Simulation summary

r2SCAN gives Hf on the Y site (13-fold site) in ZnCo2Y6 (space group Immm) (1/24 substitution) a lattice parameter a of 9.297 Å, a b of 9.545 Å, a c lattice constant of 9.766 Å, an average distance from the dopant site to its nearest neighbor of 2.453 Å and a volume change per atom of -1.115 %.